Compound & Symmetry & Theory & Remark & net spin moment [μB/atom] \\
\hline
tetragonal Ag$_6$SiO$_4$(SO$_4$) & No. 141 & r2SCAN & - & 0.00 \\
tetragonal BaTbMgFeO$_5$ & No. 99 & HSE06 & 4f moments left out & 0.00 \\
orthorhombic thallium gallium oxide (TlGaO$_2$) & No. 46 & r2SCAN & - & 0.00 \\
RaB2O4 & R-3c & r²SCAN+rVV10 & - & 0.00 \\